Simulation summary

[r2SCAN+rVV10] In2SeS2 (I41md), temp. 300 K: frequency at 50% cumulative lattice thermal conductivity for 100 nm grains = 33 cm-1, frequency at 90% cumulative lattice thermal conductivity for 100 nm grains = 143 cm-1